Computed values

With r2SCAN with HSE06 band edges, we obtain for a silicon-site vacancy in barylite-1O (BaBe2Si2O7) (remark: further charges may be stable) a double donor level (+1/+2) above E_v of 1.63 eV, a double donor level (+1/+2) below E_c of 6.00 eV, a donor level (0/+1) above E_v of 2.15 eV, a donor level (0/+1) below E_c of 5.49 eV, an acceptor level (-1/0) above E_v of 3.09 eV and an acceptor level (-1/0) below E_c of 4.55 eV.